DFT results

Within r2SCAN meta-GGA, As₂MgZn₂ (#137) is found to have a ΔH_f of -0.41 eV per atom.
Hg₃O₁₂PbTi₄ (#148) was studied in r2SCAN+rVV10, where its net spin moment equals 0.00 μB per atom.
Ra3AlN3 (P21/c) was studied in revTPSS, where its ΔH_f equals -0.57 eV per atom.
Within r2SCAN meta-GGA, HfO₈W₂ (#3) is found to have a calculated direct gap E_g^dir of 3.56 eV.
The (102) surface of Pt5BeSi2 (P4/nmm) was studied in r2SCAN meta-GGA, where its electron work function equals 5.03 eV.
CdI2-type Se₂Sn(0001) surface was studied in r2SCAN+rVV10, where its ionization energy equals 6.33 eV.
BiGaO₇SbY (#46) was studied in HSE06 hybrid DFT, where its calculated direct gap E_g^dir equals 4.88 eV.
Within r2SCAN meta-GGA, Co₂LiTa (#225) is found to have a largest atomic magnetic moment of 1.17 μ_B, a μ_0M of 0.00 T, a magnitude of the spin polarization at the Fermi level of 0.00 % and an energy by which FM order is favored over the best competing order of -70 meV per magnetic atom.
TiVSi4 (F222) was studied in DFT (PBEsol), where its ΔH_f equals -0.61 eV per atom.
Within r2SCAN+rVV10, YTh2As2Se (Immm) is found to have a bulk modulus B of 100 GPa.
O₈Pb₆Ti (#14) was studied in SCAN, where its V/N equals 19.0 Å3/atom.
Within strained cells' levels (r2SCAN, without spin-orbit coupling), Ag₃Ge₂P₆Si₃ (#217) (temperature: 900, bands: hse06, carriers: electrons, doping: 19) is found to have a CBM deformation potential E_def of 1.4 eV.